Co₂CaGeAs in I4mm; DFT (r2SCAN); B0 91 GPa
YFeAl11 in C2/m; DFT (r2SCAN); B0 90 GPa